{"compound": "GeSi3", "space_group": "Cmcm", "system": "(110) surface, 6.3 Å film, hydrogen-capped", "method": "PBEsol", "calculated smallest direct gap [eV]": 1.319}